Computed values

compound; space group; system; functional; remark; highest optical phonon frequency at Γ [cm-1]
ordered ZnS0.2Te0.8; R3m; [11-20]–[0001] shear strain: +3.38%; DFT-PBEsol; without LO-TO splitting; 303
CuInS4Si; I-4; -; DFT-PBEsol; without LO-TO splitting; 515
ordered Mg0.75Cd0.25Se; P-4m2; -; PBEsol+SOC; without LO-TO splitting; 318
Cd4HgSeTe4; R3m; (0001) biaxial strain, ε∥ = +1.5%, ε⊥ = 0; DFT-PBEsol; without LO-TO splitting; 174
C3NRu4Ti4; I4mm; -; DFT-r2SCAN; without LO-TO splitting; 689
Au5Er; F-43m; -; SevenNet-0 (machine-learned potential); without LO-TO splitting; 217
Cd2Mg3S2Te3; R3m; -; DFT-HSE06; without LO-TO splitting; 312
CdMg3Te8Zn4; P3m1; -; DFT-PBEsol; without LO-TO splitting; 289
CSiSn; Imm2; (001) biaxial strain, ε∥ = +2.4%, ε⊥ = 0; CHGNet 0.3.0 (machine-learned potential); without LO-TO splitting; 523
RuTi5; Cmmm; ε_[100] = +1%, uniaxial; CHGNet 0.3.0 (machine-learned potential); "doubtful: it relaxed to a cell whose proportions differ from the given one's by over 8%; without LO-TO splitting"; 199
MoS5Se3W3; P3m1; ε_[11-20] = +0.8%, uniaxial; HSE06+D3(BJ); without LO-TO splitting; 495
cubic AlPt3; -; (001) biaxial strain, ε∥ = -3.6%, ε⊥ = 0; MEAM (force field); without LO-TO splitting; 431